First-principles data

When the etch step (*O)3Si(OH) + HF(g) → (*O)2SiF(OH) + *OH (HF breaking the Si-O back bond, with a neighbouring group of the surface as the proton's relay) on amorphous SiO2 with 1.4 free OH per nm² (at the Si that starts bonded to O at 1.62, O at 1.64, O at 1.64 and O at 1.66 Å, whose 1.64 Å bond breaks, 1.45 nm² cell) is calculated with transition-state theory on RPBE//r2SCAN+rVV10 (remark: r2SCAN+rVV10 missed its lab check on barriers; one patch of a glass that a learned potential made; one site of one small amorphous model; other bonds change too; the surface is metastable, as it has a lower form), the log₁₀[k(25 °C)/s⁻¹] for reaction from the adsorbed complex is -16.3.